Computed values

According to r2SCAN on r2SCAN+rVV10 geometries, a Cl atom (bonded to Si, and to Hf of the surface; Cl-Si 2.15 Å, Cl-surface Hf 2.83 Å) of intact adsorbed Si2Cl6 on clean monoclinic HfO₂(1̄11) surface (θ = 0.76 nm⁻²) (remark: at best metastable, as a reacted form is lower) has a Bader charge on Cl in the ground state of -0.73 e, a Bader charge on Cl in the core-hole state, including the charge of the hole of -0.04 e and a Bader electrons gained by the adsorbate upon core-hole creation (overestimates the charge transfer) of 0.15.
At the r2SCAN level, an O atom (bonded to 2 In and 2 Zn; to 1 In and 3 Zn without the defect; 2.48 Å from the defect) at an O vacancy (charge 0; the missing O was bonded to 1 In and 3 Zn; nearest metals Zn at 1.7 Å, Zn at 1.8 Å, In at 2.2 Å, Zn at 2.7 Å and In at 3.0 Å) in indium zinc oxide (amorphous, 1 In per 2 Zn) (remark: not checked against measurements; a learned potential made the glass; it may ionize in a larger cell; includes a lasting rearrangement of the glass; with the core hole its sign may differ) shows an initial-state O 1s core-level binding energy shift relative to the O average in the defect-free film of 0.18 eV and an initial-state O 1s core-level binding energy shift relative to the same atom in the defect-free structure of 0.21 eV.